compound, space group, functional, bulk modulus B [GPa]
KNa4I5, Immm, DFT-PBEsol, 16